Relaxed structures from a DFT study of Si on B's site at the B core of the 30° Shockley partial in BAs (F-43m)

They can include metastable forms and reference structures, such as a clean host or a free molecule. Learned potentials proposed many of the starting structures, and made any amorphous part.

The defect in the dipole's cell (As288B287Si, charge +1), relaxed in r2SCAN:
576
Lattice="18.0959 -16.6167 0.8433 17.1672 16.6167 -0.6945 0 0 13.5337" pbc="T T T"
As 10.554 7.946 -0.264
B 12.531 8.627 -0.165
B 24.255 8.641 -0.21
B 14.577 3.104 -0.056
As 14.526 5.176 -0.113
As 20.394 5.179 -0.092
B 16.482 5.865 -0.091
B 22.332 5.878 -0.136
As 16.464 7.936 -0.104
As 22.315 7.939 -0.146
B 18.419 8.624 -0.1
As 12.551 10.708 -0.142
As 18.426 10.695 -0.076
B 14.527 11.393 -0.083
B 20.377 11.383 -0.096
As 18.504 2.413 -0.019
B 20.439 3.111 -0.045
As 14.581 13.468 -0.013
As 20.404 13.454 -0.041
B 16.554 14.166 0.009
As 16.659 -0.353 0.088
B 12.798 0.333 0.077
B 18.588 0.342 0.068
B 22.645 -2.414 0.23
As 10.905 -0.386 0.152
B 10.939 -2.471 0.256
As 24.706 -5.862 0.383
B 9.051 -5.301 0.402
As 9.053 -3.281 0.397
As 26.683 -3.032 0.434
As 7.089 -5.933 0.498
B 26.68 -5.142 0.476
B 5.177 -2.473 0.608
As 5.229 -0.371 0.741
B 28.708 -2.381 0.773
B 3.347 0.353 0.827
As 34.793 -0.356 0.976
B 32.884 0.355 1.029
As 3.549 2.435 1.007
B 5.554 3.111 1.083
As 28.859 -0.299 1.154
As 5.596 5.189 1.158
B 29.116 3.19 1.297
As 29.14 5.239 1.324
B 7.581 5.853 1.321
B 9.567 8.656 1.392
As 9.649 2.364 1.499
As 27.181 2.532 1.497
As 11.565 5.168 1.496
As 23.314 5.201 1.545
B 25.24 5.932 1.456
As 13.518 7.94 1.542
As 25.234 7.974 1.457
As 21.424 2.423 1.65
B 11.608 3.09 1.565
B 23.348 3.134 1.592
As 17.467 5.174 1.611
B 13.53 5.863 1.56
B 19.413 5.866 1.6
As 19.394 7.933 1.588
B 15.483 8.627 1.584
B 21.34 8.622 1.558
As 15.497 10.702 1.61
As 21.341 10.684 1.576
B 17.46 11.391 1.626
As 8.095 -0.564 1.746
B 21.511 0.351 1.74
As 15.572 2.411 1.662
B 17.516 3.105 1.66
As 17.504 13.465 1.688
B 19.461 14.162 1.679
B 17.757 -13.471 1.845
As 13.745 -0.361 1.803
As 19.586 -0.35 1.766
As 25.391 -0.297 1.768
B 9.905 0.313 1.81
B 15.674 0.341 1.77
As 15.802 -14.17 1.856
As 17.801 -11.4 1.907
B 19.763 -10.712 1.925
B 15.866 -7.943 1.946
As 15.849 -5.876 1.935
B 17.795 -5.185 1.924
As 17.747 -3.115 1.875
B 13.837 -2.432 1.887
B 19.69 -2.422 1.873
B 13.916 -10.695 1.958
As 13.92 -8.633 1.977
As 19.779 -8.637 1.95
B 21.743 -7.951 1.993
As 21.734 -5.873 1.976
B 11.945 -5.208 1.991
B 23.697 -5.177 2.039
As 11.913 -3.142 1.95
As 23.66 -3.097 1.97
B 25.614 -2.362 2.028
As 25.695 -8.664 2.141
B 10.021 -7.975 2.08
As 10.014 -5.927 2.086
B 8.07 -2.569 2.079
As 27.678 -5.861 2.211
B 6.117 -5.252 2.214
B 27.163 0.575 2.168
As 6.13 -3.2 2.251
B 29.665 -5.198 2.377
B 6.349 0.317 2.411
As 29.709 -3.117 2.451
B 31.714 -2.442 2.526
As 2.394 -0.361 2.504
B 0.479 0.351 2.552
As 31.913 -0.355 2.694
B 30.034 0.35 2.771
As 6.557 2.385 2.768
As 30.085 2.455 2.926
B 28.167 5.927 3.036
B 8.579 3.028 3.094
B 26.203 3.294 3.143
As 8.579 5.137 3.058
As 26.204 5.299 3.135
As 10.554 7.948 3.119
B 10.555 5.851 3.152
B 22.336 5.879 3.247
As 22.317 7.941 3.237
B 12.529 8.634 3.218
B 24.26 8.637 3.175
As 12.546 10.719 3.239
As 12.619 2.401 3.306
As 24.321 2.461 3.282
B 14.572 3.101 3.33
B 20.442 3.111 3.338
As 14.524 5.173 3.271
As 20.397 5.179 3.291
B 16.48 5.864 3.293
As 16.464 7.935 3.279
B 18.42 8.625 3.284
As 18.429 10.696 3.306
B 14.522 11.397 3.303
B 20.383 11.385 3.287
As 20.42 13.458 3.34
B 18.602 0.343 3.448
B 24.353 0.371 3.398
As 18.508 2.414 3.363
As 14.57 13.472 3.372
B 16.544 14.167 3.396
As 18.709 -14.175 3.525
B 20.683 -13.476 3.55
As 16.673 -0.352 3.468
As 22.468 -0.338 3.462
B 12.74 0.332 3.482
B 14.853 -13.462 3.573
As 14.883 -11.393 3.628
As 20.735 -11.403 3.617
B 16.833 -10.705 3.609
As 16.842 -8.635 3.633
B 18.796 -7.946 3.637
As 18.782 -5.875 3.625
B 14.868 -5.189 3.626
B 20.736 -5.186 3.647
As 14.825 -3.121 3.58
As 20.689 -3.114 3.59
B 10.926 -2.458 3.644
B 16.759 -2.423 3.554
B 22.635 -2.408 3.613
As 10.808 -0.393 3.557
B 22.711 -10.724 3.68
As 11.003 -8.646 3.745
As 22.733 -8.641 3.701
B 12.944 -7.948 3.68
As 12.93 -5.887 3.671
B 24.707 -7.954 3.798
As 24.711 -5.857 3.764
B 9.026 -5.235 3.792
As 9.014 -3.169 3.79
As 26.701 -3.035 3.801
As 7.086 -5.926 3.884
B 26.688 -5.141 3.853
B 5.207 -2.477 3.989
B 27.23 0.569 3.996
B 28.737 -2.393 4.133
As 5.347 -0.391 4.1
B 3.422 0.343 4.182
As 34.76 -0.356 4.378
As 28.99 -0.319 4.406
B 32.84 0.353 4.425
As 3.563 2.429 4.382
B 5.561 3.105 4.455
As 5.6 5.187 4.535
B 29.135 3.197 4.642
As 27.213 2.52 4.714
As 29.146 5.242 4.695
B 7.584 5.852 4.702
B 9.566 8.659 4.776
As 9.622 2.355 4.889
As 11.559 5.163 4.881
As 23.313 5.201 4.933
B 13.526 5.859 4.942
B 25.242 5.926 4.853
As 13.517 7.938 4.923
As 25.235 7.971 4.853
B 21.338 8.621 4.941
As 25.52 -0.28 5.01
As 15.575 2.412 5.043
As 21.422 2.423 5.037
B 11.595 3.081 4.95
B 17.517 3.105 5.042
B 23.344 3.136 4.972
As 17.468 5.175 4.993
B 19.413 5.866 4.982
As 19.393 7.932 4.971
B 15.483 8.625 4.966
As 15.499 10.7 4.99
As 21.337 10.682 4.962
B 17.462 11.39 5.007
B 15.684 0.341 5.141
B 21.498 0.351 5.133
As 17.508 13.464 5.066
B 19.467 14.161 5.055
As 15.792 -14.172 5.243
B 17.751 -13.471 5.233
As 13.762 -0.361 5.168
As 19.577 -0.35 5.162
B 9.798 0.301 5.248
As 17.798 -11.4 5.291
B 13.919 -10.692 5.337
B 19.761 -10.709 5.309
As 19.779 -8.635 5.334
B 15.866 -7.942 5.33
As 15.849 -5.876 5.319
B 17.794 -5.185 5.308
As 11.916 -3.143 5.326
As 17.746 -3.115 5.259
As 23.676 -3.083 5.344
B 13.84 -2.432 5.264
B 19.688 -2.421 5.258
As 13.921 -8.632 5.359
B 21.745 -7.947 5.377
As 10.016 -5.93 5.449
As 21.739 -5.868 5.358
B 11.947 -5.21 5.369
B 23.705 -5.167 5.418
B 25.642 -2.346 5.385
As 25.695 -8.664 5.523
B 10.021 -7.978 5.451
B 8.043 -2.562 5.548
As 27.676 -5.856 5.595
B 6.111 -5.256 5.603
As 6.116 -3.208 5.651
B 29.66 -5.193 5.764
As 29.699 -3.109 5.84
B 31.697 -2.436 5.915
As 8.036 -0.558 5.912
As 2.423 -0.361 5.861
B 6.236 0.335 5.852
B 0.508 0.351 5.911
As 31.824 -0.344 6.1
B 29.881 0.384 6.174
As 6.531 2.397 6.163
As 30.041 2.466 6.308
As 8.574 5.139 6.444
B 28.173 5.914 6.414
B 8.568 3.033 6.482
B 26.256 3.138 6.492
As 26.236 5.216 6.501
B 10.553 5.851 6.536
As 10.554 7.947 6.501
As 24.339 2.447 6.648
B 22.332 5.878 6.629
As 22.315 7.939 6.621
B 12.53 8.63 6.598
B 24.254 8.643 6.555
As 12.55 10.711 6.616
B 24.479 0.385 6.716
As 12.628 2.402 6.686
As 18.504 2.413 6.748
B 14.577 3.105 6.711
B 20.439 3.112 6.72
As 14.526 5.176 6.654
As 20.394 5.179 6.675
B 16.481 5.865 6.676
As 16.464 7.936 6.663
B 18.419 8.624 6.668
As 18.425 10.695 6.691
B 14.526 11.395 6.681
B 20.377 11.383 6.672
As 14.579 13.47 6.746
As 20.404 13.454 6.726
As 22.536 -0.338 6.811
B 12.798 0.333 6.845
B 18.586 0.342 6.833
B 16.553 14.167 6.773
As 18.718 -14.175 6.902
B 20.69 -13.478 6.927
B 16.754 -2.424 6.938
As 10.905 -0.386 6.919
As 16.657 -0.353 6.855
B 14.832 -13.467 6.958
As 14.875 -11.396 7.011
As 20.738 -11.405 6.997
B 16.829 -10.707 6.993
As 16.842 -8.636 7.016
B 18.797 -7.946 7.021
As 18.784 -5.874 7.007
B 14.864 -5.189 7.01
B 20.74 -5.183 7.029
As 14.82 -3.121 6.965
As 20.695 -3.11 6.97
B 10.939 -2.47 7.023
B 22.648 -2.408 6.988
B 22.714 -10.727 7.061
As 10.998 -8.646 7.127
As 22.734 -8.642 7.083
B 12.941 -7.951 7.063
As 12.924 -5.888 7.055
As 24.709 -5.856 7.147
B 24.707 -7.954 7.18
B 9.05 -5.3 7.168
B 26.683 -5.136 7.239
As 9.053 -3.281 7.164
As 26.689 -3.024 7.186
As 7.088 -5.932 7.265
B 5.177 -2.473 7.375
B 28.711 -2.389 7.534
As 5.229 -0.371 7.509
B 3.347 0.353 7.594
As 34.79 -0.355 7.732
B 32.879 0.356 7.771
As 3.549 2.435 7.774
B 5.554 3.111 7.85
As 28.89 -0.31 7.881
As 5.596 5.19 7.924
B 29.121 3.188 8.051
As 29.141 5.239 8.085
B 7.581 5.853 8.088
As 27.181 2.549 8.218
B 25.244 5.924 8.203
As 25.236 7.97 8.216
B 9.566 8.657 8.159
As 9.649 2.364 8.267
B 11.608 3.09 8.332
B 23.355 3.13 8.347
As 11.564 5.169 8.263
As 23.317 5.198 8.308
B 13.529 5.864 8.326
As 13.518 7.941 8.307
B 21.341 8.622 8.325
As 21.341 10.684 8.343
As 15.573 2.412 8.429
As 21.428 2.422 8.412
B 17.517 3.104 8.427
As 17.468 5.174 8.378
B 19.414 5.865 8.367
As 19.394 7.933 8.355
B 15.483 8.628 8.351
As 15.496 10.703 8.375
B 17.459 11.392 8.393
B 19.459 14.162 8.445
As 8.095 -0.564 8.515
As 19.59 -0.35 8.527
As 25.37 -0.308 8.474
B 15.675 0.341 8.538
B 21.519 0.351 8.489
As 17.502 13.466 8.454
As 15.799 -14.17 8.617
B 17.756 -13.471 8.611
As 17.748 -3.115 8.64
B 19.692 -2.421 8.636
As 13.746 -0.361 8.571
B 9.905 0.313 8.577
As 17.801 -11.4 8.672
B 13.917 -10.695 8.723
B 19.763 -10.712 8.691
As 13.92 -8.633 8.742
As 19.779 -8.637 8.716
B 15.866 -7.943 8.712
As 15.849 -5.876 8.701
As 21.735 -5.873 8.741
B 17.795 -5.185 8.689
As 11.913 -3.142 8.717
As 23.66 -3.098 8.731
B 13.837 -2.432 8.653
B 27.175 0.559 8.698
B 10.022 -7.977 8.844
B 21.744 -7.951 8.759
B 11.945 -5.209 8.757
B 23.699 -5.177 8.803
B 8.069 -2.569 8.847
B 25.615 -2.364 8.781
As 25.695 -8.664 8.907
As 10.015 -5.928 8.852
As 27.679 -5.86 8.975
B 6.117 -5.252 8.981
As 6.13 -3.2 9.018
B 29.669 -5.209 9.14
As 29.718 -3.134 9.207
B 6.348 0.317 9.178
B 31.719 -2.444 9.289
As 2.39 -0.36 9.268
B 0.474 0.351 9.315
As 31.937 -0.355 9.444
B 30.061 0.352 9.509
As 6.556 2.385 9.535
As 30.083 2.459 9.689
As 8.579 5.137 9.825
B 28.171 5.927 9.8
B 8.578 3.028 9.861
B 26.201 3.303 9.888
As 26.202 5.31 9.889
B 10.554 5.851 9.919
As 10.554 7.948 9.886
B 24.263 8.631 9.938
As 24.32 2.463 10.048
As 14.524 5.174 10.038
B 22.339 5.876 10.012
As 16.464 7.936 10.046
As 22.319 7.938 10.003
B 12.529 8.632 9.985
As 12.547 10.715 10.007
B 24.349 0.366 10.141
As 12.619 2.401 10.073
As 18.511 2.413 10.13
B 14.572 3.102 10.096
B 20.446 3.109 10.103
As 20.399 5.178 10.057
B 16.48 5.864 10.06
B 18.419 8.625 10.051
As 18.429 10.697 10.073
B 14.522 11.397 10.07
B 20.383 11.386 10.054
As 14.571 13.473 10.141
As 20.418 13.458 10.106
As 16.677 -0.352 10.234
As 22.46 -0.34 10.216
B 12.74 0.332 10.249
B 18.608 0.343 10.212
B 16.544 14.168 10.164
As 18.707 -14.175 10.29
B 14.854 -13.461 10.34
B 20.682 -13.477 10.316
As 14.826 -3.121 10.347
B 16.76 -2.423 10.32
As 10.809 -0.393 10.324
As 14.884 -11.391 10.394
As 20.734 -11.404 10.384
B 16.834 -10.705 10.375
B 22.711 -10.725 10.446
As 16.843 -8.634 10.399
B 12.946 -7.947 10.446
B 18.797 -7.947 10.404
As 12.931 -5.887 10.437
As 18.781 -5.876 10.391
B 14.869 -5.189 10.393
B 20.736 -5.189 10.413
As 20.687 -3.116 10.355
B 10.926 -2.458 10.411
B 22.635 -2.413 10.377
As 11.005 -8.645 10.51
As 22.732 -8.642 10.468
As 24.709 -5.86 10.53
B 24.707 -7.956 10.564
As 7.087 -5.929 10.65
B 9.027 -5.237 10.558
B 26.689 -5.145 10.621
As 9.014 -3.17 10.557
As 26.7 -3.035 10.571
Si 27.21 0.529 10.743
B 5.206 -2.477 10.756
B 28.764 -2.448 10.906
As 5.344 -0.391 10.867
B 3.418 0.343 10.949
As 34.76 -0.355 11.145
As 3.562 2.429 11.149
As 29.188 -0.412 11.203
B 32.84 0.354 11.196
B 5.56 3.105 11.222
As 5.6 5.186 11.302
B 29.16 3.221 11.42
As 27.205 2.677 11.543
As 29.159 5.264 11.465
B 7.583 5.851 11.469
B 9.565 8.657 11.544
As 11.558 5.163 11.648
B 25.244 5.922 11.622
As 25.236 7.969 11.62
As 9.622 2.355 11.656
B 11.595 3.081 11.717
B 23.347 3.133 11.745
As 23.314 5.2 11.701
B 13.526 5.859 11.71
B 19.415 5.865 11.748
As 13.517 7.938 11.691
As 19.394 7.932 11.737
B 15.483 8.625 11.734
B 21.339 8.62 11.707
As 21.338 10.681 11.728
As 15.576 2.412 11.809
As 21.423 2.422 11.805
B 17.519 3.105 11.808
As 17.469 5.174 11.76
As 15.499 10.7 11.758
B 17.462 11.391 11.775
As 17.507 13.464 11.834
B 19.466 14.162 11.823
As 13.763 -0.361 11.935
As 19.582 -0.35 11.93
As 25.37 -0.364 11.86
B 15.686 0.341 11.907
B 21.507 0.351 11.904
As 15.791 -14.171 12.011
B 17.751 -13.472 12
As 17.747 -3.114 12.026
B 13.841 -2.432 12.031
B 19.69 -2.422 12.025
B 9.797 0.301 12.014
As 17.798 -11.4 12.059
B 13.93 -10.682 12.105
B 19.76 -10.712 12.076
As 13.926 -8.625 12.127
As 19.777 -8.638 12.101
B 21.741 -7.954 12.144
B 15.87 -7.939 12.097
As 15.851 -5.873 12.086
As 21.732 -5.878 12.125
B 11.947 -5.21 12.135
B 17.796 -5.184 12.075
As 11.917 -3.143 12.093
As 23.654 -3.114 12.116
B 10.022 -7.979 12.218
As 10.017 -5.931 12.216
B 23.695 -5.188 12.187
B 25.618 -2.406 12.173
As 25.695 -8.665 12.291
B 8.043 -2.563 12.314
As 27.675 -5.859 12.366
B 6.112 -5.258 12.369
As 6.116 -3.209 12.417
B 29.663 -5.208 12.54
As 29.707 -3.132 12.628
As 2.421 -0.361 12.629
B 6.235 0.335 12.618
B 31.702 -2.439 12.691
As 8.035 -0.559 12.679
B 0.505 0.351 12.682
As 31.851 -0.344 12.895
As 6.53 2.397 12.929
B 29.914 0.387 12.999
As 30.046 2.472 13.09
B 8.568 3.033 13.249
As 8.574 5.138 13.211
B 28.174 5.919 13.189
B 26.238 3.165 13.325
As 26.228 5.237 13.293
B 10.553 5.85 13.303
As 24.331 2.45 13.431
As 12.628 2.402 13.452
As 22.522 -0.342 13.604
B 24.457 0.389 13.56
As 18.717 -14.175 13.67
B 14.837 -13.465 13.729
B 20.69 -13.479 13.694
As 14.82 -3.12 13.732
As 20.691 -3.113 13.74
B 16.755 -2.423 13.705
As 14.878 -11.393 13.781
As 20.738 -11.406 13.764
B 16.831 -10.706 13.761
B 22.713 -10.728 13.828
As 16.842 -8.635 13.784
B 12.943 -7.949 13.831
B 18.797 -7.947 13.788
As 12.925 -5.887 13.823
As 18.783 -5.875 13.775
B 14.865 -5.188 13.777
B 20.738 -5.186 13.797
As 10.998 -8.642 13.897
As 22.732 -8.644 13.851
B 24.706 -7.958 13.949
